K3NaFe2O8 in P-3m1, Co substituting for Fe, 1 in 6; hybrid DFT (HSE06) (remark: doubtful: the run may have ended in a false, metastable or unconverged electronic or spin state); computed maximum bandgap in the neighbourhood of the Fermi energy: 2.060 eV; computed energy of the lowest unoccupied state relative to the highest occupied state: 2.060 eV; M_tot per cell: 11 Bohr magnetons
CuZrHfSi4, thin film exposing the (001) face, about 7 Å thick (on the ordered crystal's own axes), with Au for the outermost Cu; DFT-PBEsol; WF: 4.49 eV
tetragonal ordered Ga0.2Al0.8N in I-4; PET-OMat-S+D3(BJ) (machine-learned potential); volume per atom: 10.6 Å3/atom
NbZn7Se8 in Cm, close pair; hybrid DFT (HSE06) (remark: doubtful: it includes the strain energy of another functional's geometry); energy of the pair relative to the two isolated defects: -1.504 eV